DFT results

formula & space group & theory & remark & highest phonon wavenumber at q = 0 (without LO–TO splitting) [cm-1] \\
\hline
Y5Sc3Sb8 & R-3m & MACE-MPA-0 (machine-learned potential) & without LO-TO splitting & 208 \\